Computed values

Calculations on the (100) facet of La5Pt2 [C2/c] with r²SCAN yield a work function of 2.53 eV.
Calculations on the (001) facet of Fe4CoGe [P4/mmm] with GGA-PBEsol yield a work function of 4.68 eV.